DFT results

LiPd2Be15 in P3m1, (10-10) surface
functional: DFT-r2SCAN
surface energy: 2.11 J/m2